DFT results

Crystal & Functional & Remark & Result \\
\hline
Hg0.0625Mg0.9375S/Si0.09375Ge0.90625 on Ge(110) & HSE06 + SOC & - & hole barrier from the first layer into the second -2.918 eV; calculated first layer's gap 3.793 eV; calculated second layer's gap 0.749 eV \\
interface of In$_{0.25}$Ga$_{0.75}$P with Ge, coherently strained to (110)-oriented Ge & HSE06 + SOC & - & hole barrier from the first layer into the second -0.956 eV; calculated first layer's gap 1.904 eV; calculated second layer's gap 0.716 eV \\
interface of BiScO$_{3}$ with LaAl$_{0.25}$Sc$_{0.75}$O$_{3}$, coherently strained to (001)-oriented GdScO$_{3}$ & a dielectric-dependent hybrid + SOC & - & hole barrier from the first layer into the second 0.904 eV; calculated first layer's gap 3.573 eV; calculated second layer's gap 6.298 eV \\
interface of Ba$_{0.5}$Pb$_{0.5}$HfO$_{3}$ with PbZr$_{0.5}$Ti$_{0.5}$O$_{3}$, coherently strained to (001)-oriented PbZr$_{0.5}$Ti$_{0.5}$O$_{3}$ & a dielectric-dependent hybrid + SOC & - & hole barrier from the first layer into the second -0.408 eV; calculated first layer's gap 3.956 eV; calculated second layer's gap 3.160 eV \\
interface of β-Ga$_{2}$O$_{3}$ with β-Al$_{0.75}$Ga$_{1.25}$O$_{3}$, coherently strained to (010)-oriented β-AlGaO$_{3}$ & a dielectric-dependent hybrid + SOC & this method failed a lab check: barrier for holes & hole barrier from the first layer into the second -0.010 eV \\
interface of AlN with Al$_{0.5}$Ga$_{0.5}$N, coherently strained to (0001)-oriented Al$_{0.6875}$Ga$_{0.3125}$N & HSE06 + SOC & this method failed a lab check: barrier for holes & hole barrier from the first layer into the second -0.327 eV \\
interface of In$_{0.0625}$Al$_{0.125}$Ga$_{0.8125}$N with In$_{0.125}$Al$_{0.5625}$Ga$_{0.3125}$N, coherently strained to (0001)-oriented GaN & HSE06 + SOC & this method failed a lab check: barrier for holes & hole barrier from the first layer into the second 0.315 eV \\
interface of Al$_{0.25}$Ga$_{0.75}$N with Al$_{0.125}$Ga$_{0.875}$N, coherently strained to (0001)-oriented GaN & HSE06 + SOC & this method failed a lab check: barrier for holes & hole barrier from the first layer into the second -0.076 eV \\
interface of β-Al$_{0.25}$Ga$_{1.75}$O$_{3}$ with β-Ga$_{2}$O$_{3}$, coherently strained to (001)-oriented β-Al$_{0.25}$In$_{0.25}$Ga$_{1.5}$O$_{3}$ & a dielectric-dependent hybrid + SOC & this method failed a lab check: barrier for holes & hole barrier from the first layer into the second 0.014 eV \\
interface of β-Al$_{0.75}$Ga$_{1.25}$O$_{3}$ with β-Al$_{1.25}$In$_{0.25}$Ga$_{0.5}$O$_{3}$, coherently strained to (010)-oriented β-Al$_{0.75}$Ga$_{1.25}$O$_{3}$ & a dielectric-dependent hybrid + SOC & this method failed a lab check: barrier for holes & hole barrier from the first layer into the second 0.159 eV \\
interface of AlAs$_{0.3125}$P$_{0.6875}$ with Ge, coherently strained to (110)-oriented Ge & HSE06 + SOC & - & hole barrier from the first layer into the second -1.457 eV; calculated first layer's gap 1.987 eV; calculated second layer's gap 0.716 eV \\
β-Al0.5In0.25Ga1.25O3/β-Ga2O3 on β-Ga2O3(−201) & a dielectric-dependent hybrid + SOC & this method failed a lab check: barrier for holes & hole barrier from the first layer into the second 0.148 eV \\